First-principles data

| formula | space group | system | method | remark | result |
|---|---|---|---|---|---|
| CCHCO adsorbed on the Ir(100) surface | - | - | rev-vdW-DF2 | - | net Bader charge on the adsorbate -0.47 e; work function change on adsorption (one adsorbate per 1.19 nm²) 0.00 eV; highest harmonic wavenumber of the adsorbate 3008 cm-1 |
| wurtzite aluminum nitride | P63mc, No. 186 | O-O pair (O_N–O_N), charge +1, spin 1/2, about Cs symmetry, nucleus: Al with 3 N at 1.85 to 1.88 Å and 1 O at 1.87 Å, 3.21 Å from the atom with the most spin, mean of 2 alike | DD-PBE0 on HSE06 geometries | this charge is never the stable one | quadrupole coupling eQVzz/h of ²⁷Al 10.5 MHz; net spin on the atom (in its Voronoi cell) 0.010 electrons |
| β-Si3N4(0001) with 6.0 NH2 and 6.0 NH per nm² | - | reaction N-SiH(NMe2)2* + N → N-SiH(NMe2)(NMeCH2)* + NH (hydrogen abstraction by a radical; following N-H* + SiH(NMe2)3 → N-SiH(NMe2)2* + HNMe2; the grafted Si is bonded to one NH of the surface), 1.50 nm² cell | r²SCAN+rVV10 | - | zero-point correction to the activation barrier (from the adsorbed state) -0.17 eV; zero-point correction to the transition-state energy (relative to the separated reactants) -0.15 eV; zero-point correction to the reaction energy (from the separated reactants to the separated products) -0.18 eV |
| amorphous In-Zn oxide (In:Zn = 5:1) | - | hydroxyl's H at interstitial H (charge -1; with two electrons trapped on metals) | LAK on r²SCAN geometries | such values missed their lab check, which had only other elements; a learned potential made the glass; most sites may ionize in a larger cell; some sites aren't minima in HSE06; most sites include a lasting rearrangement of the glass; most sites are probably less stable than at charge +1 | size of the quadrupole coupling C_Q of ²H (mean over the 4 sites where its O is bonded to 1 In and 1 Zn) 0.229 MHz |
| amorphous TiO2 | - | one N2 molecule, at one cell's lowest site, centred 2.24 Å from the nearest atom of the undisturbed glass, closest contact N to Ti 2.36 Å, at rest | r²SCAN+rVV10 | a learned potential made the glass; bonds of the glass change | harmonic wavenumber of the guest with the glass held still (highest mode) 2490 cm-1; harmonic wavenumber of the guest with the glass held still (2nd highest mode) 410 cm-1; harmonic wavenumber of the guest with the glass held still (3rd highest mode) 250 cm-1; harmonic wavenumber of the guest with the glass held still (4th highest mode) 220 cm-1; harmonic wavenumber of the guest with the glass held still (5th highest mode) 190 cm-1; harmonic wavenumber of the guest with the glass held still (6th highest mode) 190 cm-1 |
| (111) face of bare rhodium | - | ordered monolayer of the carboxylic acid C3H6O2 (R-COOH → RCOO* + ½ H2, R = ethyl), Γ = 4.6 molecules nm⁻², 2/cell | rev-vdW-DF2 | - | mean number of bonds to the surface 2 per molecule; mean bond length from the molecule's O to the surface's Rh 2.08 Å |
| SiGe (F-43m) with a substitutional magnesium concentration of 1.5×10²¹ cm⁻³ (6.25% of the germanium sublattice) | - | ordered alloy, neutral dopants in a periodic supercell, undoped r2SCAN lattice parameters, without SOC | DFT (r2SCAN) | not checked against measurements | shift on doping of the lowest level into which the valence band edge splits -0.740 eV; spectral weight of the lowest level into which the valence band edge splits 23 %; shift on doping of the second-lowest level into which the valence band edge splits 0.433 eV; spectral weight of the second-lowest level into which the valence band edge splits 74 % |
| Ge(110), with one H on each top Ge atom | - | etch step (*Ge)(*GeH)2GeBr + HBr(g) → (*GeH)2GeBr2 + *GeH (HBr breaking the Ge-Ge back bond), 1.36 nm² cell | HSE06-D3(BJ)//r²SCAN+rVV10 with a ωB97M-V cluster correction | not checked against measurements | adsorption energy before reaction (negative if bound) -0.22 eV; reaction energy (from the separated reactants to the product) -0.21 eV |
| reaction Ru(chd)(CO)2* → Ru(CO)2* + chd* on Al/Ru-terminated RuAl(110) | - | chd: 1,3-cyclohexadiene | r²SCAN+rVV10//rev-vdW-DF2 | this method puts whole depositions too far uphill; the slab's lower magnetic state isn't used | reaction energy (each species adsorbed separately) -0.15 eV |
| gas-phase abstraction Rh(EtCp)(cod) + CH3 → Rh(cyclo[C(CHCH3)CHCHCHCH])(cod) + CH4 | - | cod: 1,5-cyclooctadiene | ωB97X-D3(BJ) | - | reaction entropy at 298 K and 1 bar 3.8 J/(mol K); zero-point contribution to the reaction enthalpy 1.5 kJ/mol |
| the first transition state in the aqueous cleavage of the Si-Si bond of SiH3-SiH3 (a cluster model of silicon) by F⁻ | - | 2 further explicit waters, etchant at 1 mol/L, associative path; at this point: Si-F forms | B3LYP-D4/C-PCM | - | Si-Si distance (bond to the leaving group) 2.350 Å; magnitude of the imaginary frequency 65 cm-1; Si-F distance (forming bond) 2.019 Å; angle between the forming bond and the bond to the leaving group 84 degrees |
| W segregant at the Ta-terminated Rh(111)/WC-type TaN(0001) coincidence interface | - | Γ = 1/1.00 atoms/nm², 16:13 interface supercell, twisted by 13.9°, TaN lattice strained 1.5% and 1.5% | RPBE | the same calculation in r2SCAN missed its lab check; an idealized interface, with no sites tried inside the TaN; the conductor would break within itself first | Rice-Wang change in the work of separation per solute atom (negative if embrittling) (solute on the Rh fracture surface) -0.47 eV |
| SiO2 layer on the (1-100) surface of GaN | - | O atom (bonded to 1 Si at 1.60 Å and 1 Ga at 1.83 Å with an angle of 126°; 5.1 Å from the defect's centre; 0.9 Å into the amorphous SiO2 from the interface) at an N vacancy (charge -1; 3.4 Å into the GaN from the interface) in a stack | PBEsol ΔSCF on HSE06 geometries | atoms' shifts narrowly missed their lab check; one small model of the interface | core-level O 1s binding-energy shift (relative to the same atom without the defect) -0.45 eV; initial-state part of the O 1s shift (relative to the same atom without the defect) -0.44 eV; final-state (screening) part of the O 1s shift (relative to the same atom without the defect) -0.01 eV |
| C | Fd-3m | Al on C's site next to Be on C's site, in its lowest form at each charge | hybrid DFT (HSE06) | - | transition level above the valence band top at a hydrostatic volume change of -1.5% (+1/0) 0.543 eV; transition level above the valence band top at a hydrostatic volume change of +1.5% (+1/0) 0.528 eV; transition level above the valence band top at -2% biaxial strain in the (001) plane in the most favourable orientation (+1/0) 0.305 eV; transition level above the valence band top at +2% biaxial strain in the (001) plane in the most favourable orientation (+1/0) 0.187 eV; transition level above the valence band top at -1% strain under uniaxial stress along [110] in the most favourable orientation (+1/0) 0.470 eV; transition level above the valence band top at +1% strain under uniaxial stress along [110] in the most favourable orientation (+1/0) 0.411 eV |
| Ti diffusion along the Σ7 (21-30)[0001] symmetric tilt grain boundary in hcp Ru | - | - | DFT (PBEsol) | the same calculation in r2SCAN missed its lab check | energy of the substitutional Ti above the most stable state of Ti there 0.00 eV; energy of the pair of substitutional Ti and a vacancy on Ru sites above the most stable state of Ti there 1.46 eV; energy of the Ti interstitial or interstitialcy above the most stable state of Ti there 1.25 eV |
| amorphous-phase Ga2O3 | - | H atom (neighbours Ga at 1.52 Å (which has 3 O); nearest O at 2.44 and 2.44 Å) at an O vacancy holding two H (charge 0; as two H on metals; the missing O was bonded to 3 Ga; nearest metals Ga at 1.9 Å, Ga at 2.2 Å, Ga at 2.6 Å, Ga at 2.7 Å and Ga at 2.9 Å) | HSE06 on r²SCAN geometries | such values missed their lab check, which had only other elements; a learned potential made the glass | quadrupole coupling C_Q of ²H 0.093 MHz; field-gradient asymmetry η 0.10 |
| an adatom of In on free-standing monolayer PdSe2 (pentagonal) | - | - | hybrid DFT (HSE06) | - | most stable charge with Fermi level in mid gap 1 e; highest stable charge 1 e; lowest stable charge -1 e |
| hydroxylated (0001) surface of α-Al2O3 with a bridging OH density of 15.3 nm⁻² | - | surface O atom (bonded to 2 Al, and to V of the adsorbate; accepting an H bond from O; level with the adsorbate-free surface's top heavy atom) beside the adsorbed product of the step O-H* + VOCl3 → O-VOCl2* + HCl, 0.73 nm⁻² coverage | r²SCAN on r²SCAN+rVV10 geometries | the product may have lower forms | Bader charge of O (ground state) -1.29 e; Bader charge of O (with the core hole, counting its charge) -0.82 e |
| CdTe (F-43m) with Al on 6.25% of the Cd sites (9.0×10²⁰ cm⁻³) | - | periodic array of neutral dopants, at the undoped r2SCAN+rVV10 lattice, no spin-orbit coupling | HSE06 on r²SCAN geometries | not checked against measurements | shift of the valence band edge on doping (aligned at the host's cores) -0.111 eV; spectral weight kept by the valence band edge 95 %; share of the valence band edge on Al 0.2 %; shift of the conduction band edge on doping (aligned at the host's cores) -0.187 eV; spectral weight kept by the conduction band edge 97 %; share of the conduction band edge on Al 4.0 % |
| ZnF2(110) | - | reaction Zn(OH)* + F* → Zn vacancy + ZnF(OH)(g) at a top Zn atom (originally bonded to 5 F), 1.65 nm² cell | ωB97M-V//r²SCAN+rVV10 | not checked against measurements | desorption energy of the etch product 4.12 eV |
| a single Al adatom on monolayer MoTe2 | - | - | HSE06//r²SCAN+rVV10 | the same calculation in r2SCAN+rVV10 missed its lab check on barriers | hopping diffusion barrier in the easiest direction 0.274 eV |
| tetragonal WSi2 (tungsten disilicide) | I4/mmm, No. 139 | interstitial F diffusion, along [001], the slowest diffusion direction | r²SCAN + harmonic transition-state theory | not checked against measurements; most of the impurity would be trapped at vacancies, so a measured diffusivity would be lower | log10 of the diffusivity in m²/s (100 °C) -14.9; log10 of the diffusivity in m²/s (400 °C) -11.0; log10 of the diffusivity in m²/s (800 °C) -9.4; activation energy of diffusion (Arrhenius slope at 400 °C) 0.62 eV; log10 of the diffusion prefactor D0 in m²/s (400 °C) -6.4 |
| clean (-111) surface of monoclinic HfO2 | - | one impact of a neutral 25 eV He atom, perpendicular impact, aimed 0.80 Å laterally from an O atom 1.2 Å beneath the top and 1.59 Å from a Hf atom 1.2 Å beneath the top, 0 K slab, at the instant of greatest force on the projectile | r²SCAN+rVV10 on r²SCAN geometries | not checked against measurements; one trajectory, not a mean | potential energy (relative to the slab at rest and the projectile far away) 16.05 eV |
| amorphous multicomponent oxide with In, Ga and Zn cations in a mole ratio of 2:1:3 | - | O atom (neighbours Ga at 1.79 Å (which has 4 O), In at 2.15 Å (6 O), In at 2.16 Å (6 O); 3.67 Å from the defect) at an O vacancy (charge 0; the missing O was bonded to 1 In and 2 Zn; nearest metals In at 1.2 Å, Zn at 2.3 Å, Zn at 2.4 Å, In at 3.0 Å and Zn at 3.1 Å) | LAK with a full core hole on r²SCAN geometries | such values missed their lab check; a learned potential made the glass; includes a lasting rearrangement of the glass | shift of the onset of the O K-edge absorption (relative to the same atom without the defect) -0.37 eV; shift of the centroid of the O K-edge absorption (relative to the same atom without the defect) -0.02 eV |
| ZrO2:(Y,V) in the polar Pca2₁ phase, on 6.25% and 6.25% of cation sites respectively | - | no applied stress, one quasirandom Zr28Y2V2O64 supercell, single-domain homogeneous reversal, Pbcm-mediated, O crossing from one side of the cation planes to the other | DFT-LDA | the same calculation in r2SCAN+rVV10 missed its lab check; real films switch at far lower fields | intrinsic coercive field from the path's steepest slope (forward) 11.5 MV/cm; intrinsic coercive field from the path's steepest slope (backward) 10.7 MV/cm |
| amorphous multicomponent oxide with In, Ga and Zn cations in a mole ratio of 5:1:3 | - | O atom (bonded to 2 In and 2 Zn; 2.66 Å from the defect) at interstitial H (charge -1; as H on metal; nearest metals Zn at 1.7 Å, Zn at 1.9 Å, In at 2.3 Å, Ga at 2.4 Å and Zn at 3.1 Å) | LAK on r²SCAN geometries | such values missed their lab check; a learned potential made the glass; usually not the lowest form at this charge | quadrupole coupling C_Q of ¹⁷O 2.56 MHz |
| beta-silicon carbide | - | vanadium dopant on a Si site, 3C polytype, charge -1, spin 1, about Td symmetry, nucleus: Si with 4 C at 1.89 Å, 5.34 Å from the atom with the most spin, mean of 12 alike | DD-PBE0 on HSE06 geometries | the isotropic part lacks core polarization | isotropic ²⁹Si hyperfine coupling a -0.63 MHz; axial ²⁹Si hyperfine coupling b (A∥ = a + 2b) -0.09 MHz |
| amorphous indium zinc oxide (In:Zn = 2:1 in atomic ratio) with interstitial oxygen | - | site whose q = 0 relaxed structure is a peroxide, In–O distances 2.21 and 2.37 Å to one O and 2.18 and 2.18 Å to its partner, n-type limit with E_F at the CBM, ½O2 reservoir | hybrid DFT (HSE06) | a learned potential made the glass; not checked against measurements, and a related check on crystals missed; a single hole may be bound too weakly; one site in one model; includes a lasting rearrangement of the glass | formation energy (charge -1) 0.86 eV |
| amorphous-phase In2O3 | - | In atom (with a share of the trapped electrons; neighbours O at 2.11, 2.23, 2.23, 2.28 and 2.42 Å; nearest metal In at 3.22 Å; 1.95 Å from the defect) at an O vacancy (charge 0; the missing O was bonded to 4 In; nearest metals In at 1.8 Å, In at 1.9 Å, In at 2.2 Å, In at 2.9 Å and In at 3.5 Å) | HSE06 ΔSCF on r²SCAN geometries | not checked against measurements; a learned potential made the glass; it may ionize in a larger cell | core-level In 3d binding-energy shift (relative to its element's mean in the defect-free film) -0.58 eV |
| wurtzite gallium nitride | P63mc, No. 186 | Mg-Mg pair (Mg_Ga–Mg_Ga), charge -1, spin 1/2, about Cs symmetry, nucleus: Ga with 4 N at 1.93 to 1.96 Å, 4.96 Å from the atom with the most spin, mean of 2 alike | hybrid DFT (HSE06) | the isotropic part lacks core polarization | principal ⁶⁹Ga hyperfine value (smallest in size) -4.33 MHz; principal ⁶⁹Ga hyperfine value (middle in size) -8.61 MHz; principal ⁶⁹Ga hyperfine value (largest in size) -8.70 MHz |
| monoclinic HfO2(010) sandwiched between TiN(001) electrodes | - | Hf atom (bonded to 6 O at 2.00 to 2.36 Å and 1 N at 2.64 Å; 2.5 Å from the defect's centre; 2.8 Å into the monoclinic HfO2(010) from the electrode's outer plane) at an O vacancy (4.4 Å into the monoclinic HfO2(010) from the electrode's outer plane) in a stack | r²SCAN ΔSCF | atoms' shifts narrowly missed their lab check; one small model of the interface; the stack has a lower, rebuilt form; without the defect, a final state screened by an electron from the metal, up to 1 eV under the poorly screened one; the frozen core made Hf's shifts 21% too large in test molecules | core-level Hf 4f binding-energy shift (relative to the same atom without the defect) -0.41 eV |
| M-phase (P21/c) ZrO2 (-111) film with 6 layers of metal ions and vacuum on both sides | - | with 2 H2O taken up on each face, doped with 1 Ti for Zr per 44 Å² cell, dopants in the outermost cation layer | r²SCAN+rVV10 | not checked against measurements; sensitive to the arrangement of H | change on doping in the vacuum-level step (face near the dopants minus far face) -0.25 eV |